DFT results

1. AsBPd6Sr2 [R-3m, No. 166]: r²SCAN B_0 105 GPa